crystal & space group & system & functional & remark & result \\
\hline
Al(CH3)F2* → Al(CH3)F* + F* on Pt(111) & - & - & RPBE//rev-vdW-DF2 & the top lies below the separated reactants or products & energy of the activated complex relative to the reactant in the gas phase 0.62 eV \\
the reaction CH3CH2I* → CH3CHI* + H* on Ir(111) precovered with 4.8 I per nm² & - & 1.03 nm² cell & rev-vdW-DF2 & - & r(C···H) of the scissile bond in the transition structure 1.28 angstrom; imaginary frequency of the transition state (magnitude, rigid slab) 314 1/cm; net QTAIM charge on the adsorbate in the transition state 0.16 e; zero-point energy correction to the forward activation energy -0.12 eV \\
cubic diamond (carbon) & - & Mo_C, charge 0, spin 1, about Td symmetry, nucleus: C with 4 C at 1.54 to 1.56 Å, 2.96 Å from the atom with the most spin, mean of 12 alike & HSE06 & - & principal ¹³C hyperfine coupling constant of smallest magnitude -0.73 MHz; principal ¹³C hyperfine coupling constant of intermediate magnitude -0.83 MHz; A(¹³C) principal value (largest in magnitude) 1.30 MHz; core polarisation term of the ¹³C isotropic HFCC 0.14 MHz \\
ferroelectric orthorhombic hafnium dioxide & - & H_i–Ta_Hf complex, charge 0, C1 symmetry, local vibrational mode: the 3rd highest of 3 & HSE06 at r2SCAN's lattice & - & harmonic vibrational frequency 1218 1/cm \\
initially bare β-Si3N4(10-10), then modified (2 N replaced by 3 O: 6.0 per nm²) & - & recoil ejection of SiO3 from the surface, kick along the outward normal to the group SiO3 as a whole with ligands that it shared with its neighbours, which has 1 Si-O and 3 O-Si bonds to the surface and whose Si lies 2.42 Å below the highest atom, 1.32 nm² cell at 0 K, one trajectory after a recoil of 29.67 eV & r2SCAN molecular dynamics & - & potential energy change ΔV at 6.35 fs along the trajectory 4.00 eV; potential energy change ΔV at 13.17 fs along the trajectory 8.84 eV; potential energy change ΔV at 20.13 fs along the trajectory 11.92 eV; potential energy change ΔV at 29.11 fs along the trajectory 14.39 eV; potential energy change ΔV at 39.53 fs along the trajectory 17.77 eV; potential energy change ΔV at 53.08 fs along the trajectory 21.57 eV \\
reaction 3/2 [Al(N(CH3)2)3]2(g) + 2 Ni(CO)4(g) → Ni2Al3(s) + 9 CH3NCH2(g) + 8 CO(g) + 9/2 H2(g) & - & - & RPBE//rev-vdW-DF2 & this method missed its lab check, putting depositions too far uphill & electronic contribution to the reaction energy 14.10 eV; reaction free energy ΔG(T = 200 °C, p_i = 1 bar for each gas) -0.82 eV; reaction free energy ΔG(T = 300 °C, p_i = 1 bar for each gas) -3.49 eV; reaction free energy ΔG(T = 400 °C, p_i = 1 bar for each gas) -6.16 eV \\
a-InGaZnO (In:Ga:Zn = 1:1:4) & - & O atom (bonded to 2 In and 2 Zn; 2.54 Å from the defect) at an O vacancy (charge +2; the missing O was bonded to 2 In and 2 Zn; nearest metals Zn at 2.2 Å, Zn at 2.2 Å, Ga at 2.7 Å, In at 2.8 Å and In at 2.9 Å) & HSE06 on r2SCAN geometries & such values missed their lab check; a learned potential made the glass & oxygen-17 quadrupolar coupling C_Q -3.59 MHz \\
low-cristobalite SiO2(101) (single-silanol coverage: 4.9 nm⁻²) & - & band of the umbrella of CH3 bonded to O (one mode per cell) at the reacting site after the step O-HfCl3* + MeOH → O-HfCl2(OMe)* + HCl (earlier: HfCl4 binds at O-H and loses Cl as HCl), 1.6 nm² cell & rev-vdW-DF2 & not checked against measurements; the product may have lower forms & IR band intensity per simulation cell (electric field along the surface normal) 0.3 km/mol \\
titanium silicocarbide & #194 & Rh_i & optB86b-vdW on r2SCAN geometries & not checked against measurements & dissolution energy of Rh, referenced to bulk Rh 0.29 eV \\
interstitial chlorine in amorphous indium gallium oxide (In:Ga = 1:5) & - & at a site where it rests at charge -1 as a chloride ion, with Cl bonded to In at 2.58 Å, Ga at 2.65 Å, Fermi level at the conduction band minimum, against ½Cl2 & DD-PBE0 & a learned potential made the glass; not checked against measurements; one site in one model & formation energy in charge state -1 -1.17 eV \\
missing O atom near the interface of a SiO2 film on GaN(1-100) & - & 0.7 Å into the amorphous SiO2 from interface 1, total charge 0, reaction: the O vacancy + H2 → 2 H on its cations & RPBE & one path at one site in one model; an end point may not be fully relaxed; more than one step, with one saddle converged; the path dips below its end; the end differs between HSE06 and r2SCAN; not checked against measurements & E_TS − E_FS 0.52 eV \\
GeSe glass & - & reaction Ge-Ge + CH3OH → Ge-OCH3 + H-Ge of one molecule with one Ge-Ge bond, at one 2.6 Å bond picked as typical, with the attacked Ge bonded to 3 Se and 1 Ge, and the leaving Ge to 2 Se and 1 Ge at angles of 94° and 103° to the bond, with the molecule beside it, before it reacts & r2SCAN+rVV10 & a learned potential made the glass & partial charge of the attacked germanium from Bader analysis 0.66 e; net atomic charge of the leaving Ge from Bader analysis 0.53 e; net atomic charge of the molecule's O from Bader analysis -1.19 e; transferred-H Bader charge 0.58 e \\